Relaxed structures from a DFT study of these cases:
- an O vacancy with added S near the interface of monoclinic HfO2(001) on amorphous SiO2
- an O vacancy near the interface of monoclinic HfO2(001) on amorphous SiO2

They can include metastable forms and reference structures, such as a clean host or a free molecule. Learned potentials proposed many of the starting structures, and made any amorphous part.

A periodic cell (Hf50O177SSi39, charge +4), relaxed in r2SCAN:
267
Lattice="11.4649 0 0 0.1224 11.5557 0 0 0 26.6217" pbc="T T T"
O 0.546 4.055 0.031
O 10.491 1.815 0.083
O 2.898 8.613 0.084
O 7.947 8.827 0.107
O 3.443 11.291 0.09
O 1.19 6.717 0.196
O 6.122 4.128 0.288
O 2.792 2.261 0.509
O 9.664 5.268 0.543
O 0.605 9.289 0.49
O 7.451 0.225 0.625
Hf 5.682 11.367 0.622
O 5.486 6.963 0.755
Hf 3.569 6.748 0.897
Hf 10.01 8.994 0.935
Hf 0.786 2.211 1.18
Hf 7.747 4.477 1.19
Hf 4.705 3.156 1.345
Hf 9.132 0.764 1.361
Hf 0.144 5.563 1.542
Hf 2.406 10.067 1.524
Hf 6.835 7.979 1.645
O 1.191 0.283 1.78
O 8.292 2.67 1.795
O 3.598 4.875 1.758
O 5.835 9.699 1.885
O 10.654 7.342 2.011
O 5.472 1.438 2.376
O 7.762 6.143 2.45
O 10.136 10.674 2.402
O 0.917 3.751 2.529
O 3.288 8.325 2.579
O 10.819 1.732 2.727
O 8.62 8.651 2.718
O 6.297 4.016 2.806
O 1.659 6.251 2.842
O 3.842 10.937 2.795
O 3.52 2.811 3.231
O 10.339 5.093 3.235
O 8.148 0.536 3.281
O 1.24 9.695 3.281
O 5.9 7.552 3.5
Hf 7.133 2.264 3.627
Hf 0.33 11.518 3.61
Hf 2.619 4.585 3.654
Hf 9.505 6.939 3.663
Hf 4.831 9.31 3.718
Hf 3.973 1.02 3.997
Hf 10.861 3.327 4.106
Hf 6.326 5.662 4.12
Hf 1.776 7.9 4.107
Hf 8.672 10.28 4.056
O 1.936 0.73 4.438
O 8.854 3.018 4.496
O 4.325 5.36 4.481
O 6.655 10.011 4.452
O 11.234 7.516 4.594
O 5.859 1.262 5.047
O 1.303 3.584 5.11
O 8.214 5.89 5.107
O 10.547 10.502 5.056
O 3.651 8.189 5.188
O 11.141 1.436 5.33
O 6.578 3.727 5.374
O 2.059 6.026 5.43
O 8.944 8.346 5.378
O 4.355 10.659 5.37
O 3.592 2.003 5.923
O 8.28 11.274 5.93
O 10.497 4.364 5.971
O 1.377 8.937 5.978
O 5.97 6.537 6.075
Hf 1.594 1.689 6.241
Hf 6.283 10.938 6.248
Hf 8.473 4.038 6.28
Hf 3.952 6.31 6.319
Hf 10.855 8.592 6.305
Hf 9.901 0.405 6.653
Hf 5.328 2.683 6.678
Hf 0.766 5.021 6.736
Hf 7.718 7.307 6.741
Hf 3.125 9.607 6.744
O 8.976 2.234 7.133
O 6.705 9.079 7.095
O 2.152 11.396 7.113
O 4.341 4.46 7.154
O 11.351 6.832 7.287
O 6.214 1.011 7.688
O 1.638 3.327 7.738
O 10.889 10.265 7.653
O 8.594 5.638 7.767
O 4.015 7.901 7.819
O 4.774 10.483 7.942
O 0.095 1.263 7.952
O 7 3.614 7.974
O 2.447 5.887 8.037
O 9.374 8.172 8.04
O 8.845 0.105 8.503
O 4.246 2.326 8.589
O 11.196 4.704 8.695
O 6.681 7.013 8.728
O 2.035 9.225 8.677
Hf 7.897 1.868 8.844
Hf 3.302 4.087 8.897
Hf 5.714 8.787 8.891
Hf 1.052 11.056 8.851
Hf 10.262 6.489 9.038
Hf 4.68 0.494 9.297
Hf 0.111 2.828 9.343
Hf 9.389 9.857 9.254
Hf 7.1 5.164 9.37
Hf 2.534 7.391 9.364
O 7.417 9.66 9.641
O 2.689 0.092 9.801
O 9.608 2.424 9.892
O 5.053 4.784 9.865
O 0.52 7.233 10.099
O 11.205 10.081 10.246
O 6.553 0.834 10.287
O 8.945 5.358 10.348
O 2.036 2.959 10.351
O 0.439 0.944 10.521
O 7.301 3.268 10.526
O 4.466 7.572 10.505
O 5.18 10.178 10.498
O 2.708 5.479 10.606
O 9.437 7.973 10.799
O 9.001 11.018 11.093
O 4.297 1.425 11.214
O 11.244 3.724 11.32
Hf 2.296 1.183 11.479
Hf 7.13 10.674 11.456
Hf 9.183 3.677 11.565
Hf 4.667 5.725 11.605
O 6.66 5.961 11.574
S 2.21 9.094 11.64
Hf 6.121 2.244 11.826
Hf 11.16 8.409 11.76
Hf 10.59 0.127 11.871
Hf 1.557 4.417 11.978
O 6.887 8.685 12.114
Hf 4.854 9.018 12.146
O 3.046 10.224 12.315
Hf 8.199 7.035 12.372
O 4.877 3.794 12.55
O 1.741 7.862 12.674
O 10.798 9.996 12.797
O 7.264 0.785 12.86
O 9.683 1.732 12.891
O 2.479 2.807 12.928
O 7.626 3.168 13.041
O 9.332 5.13 12.984
O 0.91 0.524 13.054
O 3.026 5.516 13.137
O 5.588 10.66 13.119
O 0.519 5.392 13.314
O 10.321 7.325 13.268
O 4.274 7.544 13.347
O 4.733 1.565 13.737
Si 8.262 1.817 13.712
Si 3.93 3.005 13.659
Si 2.796 6.991 13.752
Si 10.536 5.796 13.877
O 7.905 7.131 14.286
Si 5.092 0.059 14.383
O 1.538 9.851 14.371
Si 0.889 11.342 14.525
O 3.809 3.64 15.078
O 3.99 10.906 15.106
O 10.838 11.191 15.108
O 2.222 7.435 15.176
O 8.187 1.8 15.317
O 10.476 5.383 15.425
O 8.947 9.25 15.433
O 6.218 0.285 15.469
O 1.669 0.522 15.657
Si 8.216 7.81 15.736
Si 1.537 8.857 15.667
O 11.447 8.76 16.041
Si 10.294 9.924 16.024
Si 6.891 1.488 16.324
Si 2.965 11.16 16.349
O 5.944 2.812 16.384
O 6.799 7.952 16.446
Si 4.57 3.686 16.523
O 4.777 5.263 16.75
O 9.118 6.971 16.797
O 2.4 9.683 16.77
Si 10.313 5.897 16.991
O 0.236 6.586 17.437
O 3.534 0.422 17.529
O 3.515 3.059 17.548
O 10.051 10.454 17.498
O 4.601 7.814 17.654
O 7.178 0.914 17.79
Si 6.11 8.417 17.828
Si 4.235 6.251 17.938
O 6.368 10.002 17.854
O 10.026 4.772 18.145
O 2.659 6.078 18.106
Si 3.105 1.749 18.399
O 1.527 1.66 18.666
Si 1.223 6.446 18.721
Si 7.008 11.171 18.779
Si 10.01 10.672 19.102
O 5.027 5.74 19.239
O 6.68 7.785 19.215
O 10.73 0.439 19.433
O 1.309 7.825 19.529
O 8.431 10.799 19.463
Si 10.723 4.45 19.631
O 3.984 1.8 19.726
O 0.65 5.276 19.665
Si 0.392 1.516 19.83
O 11.062 2.906 19.882
O 10.719 9.438 19.873
O 5.864 11.392 19.883
Si 6.18 6.5 20.076
O 7.418 5.517 20.325
O 1.78 10.21 20.439
Si 0.706 8.986 20.456
Si 4.79 0.823 20.729
O 9.814 4.893 20.889
O 1.157 1.078 21.209
O 5.856 1.707 21.537
Si 8.357 5.022 21.546
O 5.49 6.853 21.506
O 3.634 0.053 21.59
Si 2.153 11.3 21.597
O 5.256 4.2 21.952
O 0.545 8.504 22.001
O 7.781 3.591 22.115
Si 6.28 3.011 22.363
Si 5.051 5.695 22.551
O 8.329 6.152 22.735
O 1.661 10.643 23.023
O 3.552 5.798 23.082
Si 0.738 9.325 23.381
O 6.086 2.502 23.907
O 5.999 5.792 23.865
Si 7.396 6.55 24.01
O 10.761 9.747 23.969
O 10.14 0.661 24.308
O 1.702 4.675 24.337
O 7.135 8.118 24.265
O 11.245 2.954 24.39
Si 3.221 5.14 24.525
O 8.269 10.4 24.499
O 3.55 1.387 24.572
O 1.355 8.391 24.563
O 10.693 5.463 24.751
Si 9.804 10.735 24.784
Si 4.82 2.405 24.877
O 4.114 3.847 24.951
Si 0.332 4.33 25.033
Si 11.095 1.583 25.175
Si 7.28 9.376 25.272
O 8.119 5.974 25.365
O 1.13 1.057 25.683
O 3.464 6.188 25.684
O 5.936 10.146 25.706
Si 9.679 6.169 25.776
Si 2.77 1.062 25.953
O 10.138 7.679 26.015
Si 1.399 8.195 26.155
O 5.221 1.786 26.358
O 9.97 10.75 26.418

A periodic cell (Hf50O177SSi39, charge +4), relaxed in r2SCAN:
267
Lattice="11.4649 0 0 0.1224 11.5557 0 0 0 26.6217" pbc="T T T"
O 0.543 4.066 0.025
O 10.486 1.827 0.092
O 2.883 8.625 0.059
O 7.939 8.832 0.107
O 3.441 11.313 0.077
O 1.184 6.714 0.194
O 6.129 4.15 0.306
O 2.785 2.284 0.5
O 9.628 5.271 0.513
O 0.586 9.289 0.477
O 7.438 0.244 0.614
Hf 5.669 11.383 0.647
O 5.478 6.997 0.704
Hf 3.568 6.759 0.869
Hf 9.999 8.99 0.947
Hf 0.78 2.211 1.189
Hf 7.751 4.463 1.224
Hf 9.118 0.76 1.374
Hf 4.703 3.169 1.361
Hf 0.119 5.558 1.542
Hf 2.393 10.073 1.505
Hf 6.822 7.973 1.649
O 1.182 0.29 1.775
O 8.287 2.657 1.822
O 3.601 4.893 1.753
O 5.85 9.709 1.897
O 10.626 7.33 2.012
O 5.454 1.431 2.374
O 10.112 10.665 2.403
O 0.891 3.747 2.529
O 7.736 6.136 2.461
O 3.267 8.322 2.542
O 10.804 1.716 2.736
O 8.602 8.635 2.733
O 6.282 3.997 2.826
O 1.627 6.232 2.83
O 3.83 10.93 2.779
O 3.495 2.805 3.218
O 10.292 5.068 3.215
O 1.203 9.686 3.222
O 8.109 0.511 3.281
O 5.852 7.527 3.469
Hf 0.307 11.505 3.613
Hf 7.112 2.246 3.654
Hf 2.598 4.583 3.653
Hf 9.475 6.92 3.683
Hf 4.81 9.3 3.71
Hf 3.952 1.014 4
Hf 10.836 3.316 4.115
Hf 6.302 5.656 4.138
Hf 1.739 7.901 4.067
Hf 8.641 10.265 4.073
O 1.916 0.707 4.436
O 8.835 2.985 4.52
O 4.306 5.332 4.489
O 6.636 9.945 4.494
O 11.2 7.487 4.593
O 5.834 1.248 5.051
O 1.278 3.574 5.106
O 8.187 5.876 5.131
O 3.607 8.175 5.142
O 10.513 10.494 5.053
O 11.118 1.414 5.347
O 6.564 3.709 5.393
O 2.033 6.016 5.412
O 8.921 8.333 5.41
O 4.345 10.656 5.352
O 1.323 8.99 5.848
O 3.564 2.003 5.911
O 8.247 11.266 5.939
O 10.471 4.363 5.962
O 5.935 6.567 6.06
Hf 1.57 1.665 6.248
Hf 8.453 4.015 6.298
Hf 3.915 6.294 6.323
Hf 10.837 8.589 6.304
Hf 6.254 10.892 6.282
Hf 9.871 0.375 6.676
Hf 5.301 2.654 6.693
Hf 0.759 4.997 6.731
Hf 3.072 9.588 6.685
Hf 7.666 7.316 6.79
O 2.136 11.4 7.116
O 8.966 2.207 7.167
O 4.349 4.452 7.16
O 6.705 9.094 7.206
O 11.349 6.824 7.287
O 6.189 0.976 7.699
O 1.611 3.294 7.738
O 10.825 10.247 7.663
O 8.559 5.611 7.809
O 3.961 7.915 7.754
O 0.067 1.218 7.973
O 6.977 3.583 7.986
O 2.425 5.839 8.008
O 4.712 10.446 7.954
O 9.341 8.139 8.074
O 1.856 9.152 8.396
O 8.766 0.044 8.548
O 4.226 2.302 8.592
O 11.124 4.642 8.666
O 6.595 6.969 8.724
Hf 1.046 10.991 8.844
Hf 7.86 1.834 8.863
Hf 3.287 4.069 8.887
Hf 10.267 6.462 9.014
Hf 5.578 8.761 9
Hf 4.666 0.44 9.323
Hf 0.095 2.79 9.337
Hf 2.463 7.442 9.309
Hf 9.293 9.805 9.32
Hf 7.077 5.15 9.367
O 2.654 0.08 9.806
O 7.371 9.398 9.836
O 9.592 2.409 9.919
O 5.07 4.714 9.882
O 0.507 7.052 10.079
O 11.144 10.028 10.248
O 6.559 0.811 10.303
O 1.994 2.927 10.343
O 4.298 7.476 10.323
O 0.373 0.898 10.542
O 7.326 3.273 10.527
O 8.917 5.418 10.476
O 5.158 10.23 10.524
O 2.701 5.395 10.577
O 9.598 7.928 10.786
O 2.042 9.052 10.797
O 4.273 1.416 11.232
O 8.89 10.899 11.206
O 11.252 3.748 11.339
Hf 2.246 1.194 11.453
Hf 4.651 5.845 11.479
O 6.659 6.078 11.549
Hf 6.915 10.508 11.516
Hf 9.209 3.61 11.584
Hf 11.462 8.409 11.658
Hf 6.107 2.25 11.774
Hf 10.537 0.007 11.859
Hf 1.585 4.431 11.976
S 2.918 9.342 12.088
Hf 8.462 6.891 12.151
O 7.239 8.625 12.45
O 4.891 3.736 12.591
O 11.025 9.925 12.796
O 7.11 0.771 12.914
O 9.624 1.635 12.878
O 2.462 2.83 12.923
O 2.072 8.054 12.872
O 7.643 3.148 13.022
O 9.386 5.112 13.041
O 0.929 0.552 13.07
O 3.136 5.684 13.089
O 10.445 7.292 13.187
O 0.613 5.323 13.424
O 5.756 10.386 13.533
Si 3.922 2.931 13.642
Si 8.204 1.765 13.687
O 4.554 1.397 13.768
O 4.588 7.542 13.792
Si 10.63 5.797 13.878
Si 3.004 7.09 13.88
Hf 6.223 8.497 14.144
O 7.888 7.143 14.344
Si 5.071 0.029 14.519
O 1.666 9.913 14.484
Si 0.967 11.384 14.529
O 3.816 3.547 15.079
O 10.913 11.197 15.124
O 8.189 1.799 15.305
O 2.369 7.477 15.325
O 4.058 10.788 15.317
O 9.07 9.196 15.414
O 10.46 5.502 15.457
O 6.156 0.394 15.608
O 1.738 0.583 15.674
Si 1.624 8.887 15.746
Si 8.393 7.766 15.78
Si 10.4 9.935 16.029
O 11.514 8.747 16.053
O 6.835 8.178 16.249
Si 6.926 1.592 16.364
O 6.025 2.946 16.418
Si 4.595 3.736 16.487
Si 2.957 11.2 16.456
O 4.729 5.348 16.596
O 2.352 9.751 16.927
O 9.07 6.931 16.952
Si 10.347 5.883 17.05
O 0.235 6.615 17.501
O 4.685 7.867 17.522
O 10.044 10.43 17.491
O 3.537 0.503 17.603
O 3.607 3.157 17.604
O 7.237 1.015 17.832
Si 4.259 6.301 17.836
Si 6.156 8.5 17.798
O 6.477 10.059 17.85
O 2.698 6.178 18.106
O 10.077 4.735 18.17
Si 3.155 1.856 18.451
O 1.573 1.82 18.709
Si 1.256 6.461 18.759
Si 7.073 11.262 18.799
O 5.115 5.748 19.074
O 6.76 7.76 19.092
Si 10.065 10.708 19.092
O 10.829 0.458 19.354
O 8.491 10.877 19.477
O 1.323 7.819 19.588
Si 10.77 4.447 19.673
O 0.722 5.238 19.659
O 4.028 1.871 19.781
Si 0.441 1.551 19.851
O 10.757 9.473 19.866
O 5.886 11.429 19.862
O 11.052 2.903 19.973
Si 6.226 6.479 19.987
O 7.466 5.516 20.265
Si 0.729 9.009 20.484
O 1.825 10.211 20.455
Si 4.831 0.858 20.751
O 9.855 4.958 20.896
O 1.196 1.075 21.216
O 5.47 6.834 21.378
O 5.931 1.712 21.547
Si 8.383 5.068 21.534
O 3.678 0.065 21.592
Si 2.196 11.302 21.617
O 5.282 4.206 21.902
O 0.532 8.537 22.018
O 7.808 3.646 22.116
Si 6.313 3.039 22.369
Si 5.05 5.707 22.483
O 8.323 6.241 22.666
O 3.555 5.8 23.026
O 1.693 10.648 23.035
Si 0.739 9.349 23.404
O 6.007 5.847 23.778
O 6.098 2.539 23.906
Si 7.398 6.611 23.965
O 10.767 9.791 23.976
O 7.115 8.167 24.244
O 10.123 0.688 24.321
O 1.706 4.682 24.316
O 11.241 2.971 24.388
Si 3.223 5.165 24.491
O 8.265 10.42 24.506
O 3.553 1.424 24.566
O 1.34 8.386 24.558
O 10.705 5.483 24.74
Si 9.796 10.761 24.803
Si 4.827 2.438 24.88
O 4.135 3.886 24.913
Si 0.339 4.346 25.03
Si 11.088 1.605 25.185
O 8.128 6.003 25.287
Si 7.269 9.403 25.284
O 3.456 6.225 25.638
O 1.127 1.072 25.67
O 5.925 10.168 25.716
Si 9.67 6.182 25.753
Si 2.769 1.087 25.947
O 10.133 7.688 26.009
Si 1.382 8.191 26.154
O 5.22 1.817 26.358
O 9.962 10.76 26.43

A periodic cell (Hf50O177SSi39, charge +3, net moment 1 μB), relaxed in r2SCAN:
267
Lattice="11.4649 0 0 0.1224 11.5557 0 0 0 26.6217" pbc="T T T"
O 0.541 4.059 0.043
O 10.488 1.819 0.094
O 2.895 8.618 0.097
O 7.94 8.822 0.109
O 3.444 11.295 0.1
O 1.19 6.715 0.208
O 6.127 4.133 0.299
O 2.788 2.267 0.52
O 9.651 5.274 0.539
O 0.6 9.288 0.509
O 7.451 0.226 0.629
Hf 5.68 11.373 0.641
O 5.478 6.965 0.768
Hf 3.562 6.748 0.915
Hf 10.003 8.995 0.949
Hf 0.782 2.213 1.198
Hf 7.747 4.477 1.212
Hf 9.129 0.767 1.377
Hf 4.707 3.162 1.364
Hf 2.406 10.07 1.542
Hf 0.137 5.563 1.559
Hf 6.828 7.981 1.661
O 1.189 0.286 1.787
O 8.292 2.67 1.804
O 3.593 4.875 1.763
O 5.829 9.702 1.888
O 10.641 7.339 2.011
O 5.468 1.435 2.377
O 10.133 10.675 2.407
O 0.912 3.752 2.54
O 7.755 6.145 2.463
O 3.286 8.325 2.587
O 10.814 1.732 2.736
O 8.615 8.653 2.72
O 6.293 4.014 2.818
O 1.655 6.251 2.849
O 3.84 10.94 2.804
O 3.528 2.821 3.247
O 10.332 5.095 3.24
O 8.145 0.54 3.287
O 1.244 9.704 3.295
O 5.899 7.56 3.511
Hf 7.133 2.269 3.647
Hf 0.329 11.525 3.629
Hf 2.612 4.59 3.678
Hf 9.496 6.943 3.678
Hf 4.827 9.316 3.737
Hf 3.967 1.024 4.016
Hf 10.857 3.329 4.126
Hf 6.319 5.666 4.141
Hf 1.773 7.902 4.123
Hf 8.669 10.283 4.069
O 1.932 0.745 4.438
O 8.847 3.027 4.503
O 4.318 5.374 4.484
O 6.651 10.021 4.451
O 11.226 7.529 4.584
O 5.857 1.276 5.049
O 1.297 3.593 5.116
O 8.213 5.898 5.122
O 10.548 10.508 5.058
O 3.649 8.199 5.193
O 11.139 1.44 5.335
O 6.578 3.742 5.384
O 2.054 6.034 5.44
O 8.934 8.352 5.376
O 4.356 10.668 5.378
O 3.588 1.996 5.94
O 8.281 11.274 5.931
O 10.489 4.364 5.978
O 1.373 8.917 5.986
O 5.964 6.542 6.082
Hf 1.585 1.684 6.268
Hf 8.468 4.044 6.306
Hf 3.942 6.325 6.344
Hf 10.847 8.593 6.316
Hf 6.282 10.948 6.258
Hf 9.91 0.398 6.674
Hf 5.321 2.701 6.691
Hf 0.752 5.033 6.757
Hf 7.71 7.314 6.758
Hf 3.112 9.61 6.762
O 8.972 2.233 7.126
O 4.332 4.477 7.15
O 6.695 9.088 7.093
O 2.116 11.377 7.09
O 11.316 6.83 7.269
O 6.214 1.02 7.679
O 1.634 3.335 7.735
O 10.892 10.254 7.656
O 8.572 5.64 7.795
O 4.02 7.904 7.824
O 0.096 1.256 7.955
O 6.999 3.619 7.988
O 9.351 8.17 8.027
O 4.774 10.5 7.951
O 2.443 5.906 8.053
O 8.84 0.102 8.497
O 4.284 2.367 8.585
O 11.178 4.715 8.697
O 6.65 7.024 8.743
O 2.069 9.239 8.682
Hf 7.905 1.871 8.85
Hf 3.295 4.107 8.914
Hf 5.689 8.809 8.887
Hf 1.079 11.036 8.904
Hf 10.245 6.517 9.065
Hf 4.699 0.532 9.292
Hf 0.111 2.837 9.339
Hf 9.389 9.84 9.261
Hf 7.081 5.179 9.4
Hf 2.502 7.393 9.418
O 7.415 9.64 9.637
O 2.713 0.242 9.686
O 9.598 2.456 9.87
O 5.059 4.793 9.875
O 0.533 7.238 9.979
O 11.171 10.082 10.221
O 6.576 0.841 10.28
O 2.024 2.995 10.329
O 8.912 5.406 10.427
O 0.431 0.956 10.517
O 7.303 3.285 10.547
O 5.209 10.143 10.547
O 2.735 5.455 10.604
O 4.345 7.641 10.566
O 9.584 7.944 10.77
O 8.991 11.046 11.066
O 4.314 1.476 11.182
O 11.232 3.742 11.297
O 1.748 9.919 11.415
Hf 2.284 1.192 11.456
Hf 7.137 10.668 11.45
Hf 9.194 3.646 11.587
O 6.622 6.062 11.59
Hf 4.646 5.669 11.66
Hf 6.131 2.224 11.826
Hf 11.467 8.409 11.76
Hf 10.61 0.04 11.859
Hf 1.558 4.406 11.992
O 7.069 8.694 12.136
Hf 5.053 8.794 12.178
Hf 8.373 6.997 12.292
S 2.977 10.303 12.279
O 1.746 7.509 12.419
O 4.919 3.775 12.578
O 10.77 9.925 12.791
O 7.24 0.738 12.878
O 9.665 1.69 12.858
O 2.504 2.771 12.894
O 9.34 5.083 13.023
O 0.828 0.613 13.095
O 7.628 3.127 13.061
O 5.551 10.575 13.128
O 3.048 5.389 13.166
O 10.493 7.21 13.158
O 4.284 7.393 13.308
O 0.516 5.096 13.477
Si 3.937 2.973 13.648
Si 2.7 6.939 13.581
O 4.76 1.534 13.711
Si 8.265 1.766 13.703
Si 10.579 5.727 13.898
O 8.064 7.155 14.239
O 1.511 9.893 14.294
Si 5.09 0.025 14.361
Si 0.842 11.389 14.526
O 2.207 7.44 15.04
O 3.794 3.533 15.095
O 3.955 10.924 15.081
O 10.801 11.201 15.107
O 8.187 1.733 15.313
O 6.2 0.225 15.472
O 10.439 5.43 15.471
O 8.911 9.296 15.494
Si 1.529 8.83 15.552
O 1.63 0.506 15.689
Si 8.232 7.815 15.708
O 11.435 8.738 15.922
Si 10.302 9.917 16.016
Si 6.892 1.424 16.314
Si 2.934 11.125 16.334
O 5.948 2.748 16.4
O 6.773 7.922 16.36
Si 4.566 3.613 16.524
O 4.768 5.191 16.742
O 2.376 9.632 16.691
O 9.091 7.017 16.845
Si 10.288 5.942 17.022
O 3.507 0.346 17.541
O 0.199 6.647 17.49
O 10.183 10.426 17.516
O 3.516 2.996 17.562
O 4.596 7.753 17.614
O 7.19 0.843 17.779
Si 6.108 8.351 17.767
Si 4.216 6.196 17.907
O 6.357 9.938 17.851
O 2.635 6.046 18.072
O 10.019 4.792 18.164
Si 3.1 1.684 18.402
O 1.522 1.613 18.681
Si 1.225 6.445 18.73
Si 7.021 11.101 18.766
O 6.686 7.701 19.147
Si 10.047 10.63 19.111
O 4.994 5.692 19.224
O 8.453 10.713 19.422
O 10.716 0.416 19.5
Si 10.725 4.444 19.633
O 1.372 7.801 19.573
O 3.994 1.732 19.719
O 0.652 5.27 19.672
Si 0.392 1.497 19.852
O 11.071 2.896 19.875
O 10.754 9.401 19.893
O 5.902 11.344 19.895
Si 6.167 6.446 20.038
O 7.401 5.461 20.307
Si 0.744 8.966 20.48
O 1.802 10.203 20.458
Si 4.817 0.781 20.729
O 9.811 4.873 20.896
O 1.178 1.073 21.227
O 5.874 1.693 21.522
Si 8.348 5.008 21.54
O 5.485 6.824 21.47
O 3.662 0.028 21.609
Si 2.175 11.294 21.615
O 5.246 4.181 21.956
O 0.574 8.495 22.026
O 7.776 3.586 22.132
Si 6.275 2.995 22.365
Si 5.048 5.685 22.539
O 8.317 6.165 22.701
O 1.678 10.642 23.041
O 3.554 5.799 23.083
Si 0.749 9.328 23.401
O 6.003 5.8 23.845
O 6.075 2.479 23.902
Si 7.398 6.564 23.99
O 10.767 9.759 23.967
O 10.138 0.666 24.319
O 7.128 8.13 24.256
O 11.248 2.957 24.402
O 1.709 4.674 24.351
Si 3.227 5.148 24.534
O 8.273 10.398 24.503
O 3.539 1.396 24.584
O 1.355 8.396 24.584
O 10.704 5.471 24.757
Si 9.807 10.737 24.793
Si 4.816 2.406 24.886
O 4.127 3.856 24.946
Si 0.337 4.334 25.047
Si 11.094 1.587 25.189
O 8.131 5.985 25.332
Si 7.277 9.38 25.278
O 1.127 1.056 25.691
O 3.467 6.197 25.691
O 5.937 10.156 25.711
Si 9.68 6.178 25.775
Si 2.766 1.065 25.969
O 10.14 7.688 26.015
Si 1.395 8.197 26.177
O 5.219 1.794 26.365
O 9.972 10.748 26.423
